{"compound": "amorphous HfO2 between TiN(001) electrodes", "system": "O atom (bonded to 1 Al at 1.86 Å and 2 Hf at 2.02 to 2.14 Å; bonded to the added Al; 2.1 Å into the amorphous HfO2 from the electrode's outer plane) at Al on Ti's site (0.3 Å outside the electrode's outer plane) in a stack", "method": "r2SCAN", "remark": "one small model of the interface; the stack has a lower, rebuilt form", "ground-state QTAIM charge of O [e]": -1.47, "increase in electron population on the core-hole atom from states within about 1 eV of the Fermi energy": 0.00}
{"compound": "Lu–Ir pair (neutral atoms, isolated)", "system": "lowest state found, classical two-body scattering using the repulsive portion of V(R), COM collision energy", "method": "scalar-relativistic CCSD(T)", "remark": "not checked against measurements; less sure, as one determinant describes the pair poorly", "σ_MT(E = 100 eV) [Å²]": 5.01, "σ_MT(E = 300 eV) [Å²]": 3.45}
{"compound": "splitting of Al(CH₃)₃Cl* into co-products Al(CH₃)₂Cl* and CH₃* on the (111) face of rhodium", "method": "rev-vdW-DF2", "remark": "an earlier saddle may be higher", "TS Al···C distance (bond cleavage) [Å]": 2.89, "transition-state imaginary-mode wavenumber with immobile slab atoms, sign dropped [cm^-1]": 35, "q_Bader(ads) at the TS [e]": -0.14, "ZPE correction to the forward barrier [eV]": -0.03}
{"compound": "4H-SiC", "system": "O–O complex (Oᵢ–Oᵢ), 4H polytype, charge 0, Cs symmetry, local vibrational mode: the highest of 4", "method": "HSE06 at r2SCAN's lattice", "harmonic wavenumber ν̃ [cm^-1]": 1212}
{"compound": "GaN (wurtzite), Zn content 16.7% and Ti content 16.7% of cation sites", "system": "(0001) film, -2% epitaxial strain, one Ga₃₂Zn₈Ti₈N₄₈ SQS supercell, single-domain state", "method": "r2SCAN+rVV10", "remark": "not checked against measurements", "stiffness matrix element C11 [GPa]": 338, "stiffness matrix element C12 [GPa]": 161, "stiffness matrix element C13 [GPa]": 124, "stiffness matrix element C33 [GPa]": 366, "stiffness matrix element C44 [GPa]": 73}
{"compound": "(111) face of silicon with one hydrogen atom chemisorbed on each outermost atom", "system": "band of the bend of SiH bonded to three Si (8 modes per cell) at the reacting site before the step Si-H* + MoO2Cl2 → Si-MoO2Cl* + HCl, slab model with a cell area of 1.2 nm²", "method": "rev-vdW-DF2", "remark": "not checked against measurements", "infrared intensity per cell for polarization perpendicular to the surface [km/mol]": 0.0}
{"compound": "amorphous HfO₂ bearing 6.7 OH groups per square nanometer", "system": "surface Hf atom (bonded to 6 O, and to F of the adsorbate; 3.2 Å below the adsorbate-free surface's top heavy atom; one of 2 alike) beside intact adsorbed HfF4, at a coverage of 0.84/nm²", "method": "HSE06 ΔSCF on r2SCAN+rVV10 geometries", "remark": "its lab check passed, but had no case like this; one small patch, and a learned potential made the glass; less sure for a transition metal in a compound", "XPS chemical shift of Hf 4f7/2 from the substrate component [eV]": 0.50}
{"compound": "CH3C(CH3)NC(CH3)N adsorbed on Cu(111)", "method": "RPBE//rev-vdW-DF2", "remark": "the same calculation in rev-vdW-DF2 missed its lab check", "formation energy (gas-phase references: CH₄, NH₃, H₂) [eV]": 7.19}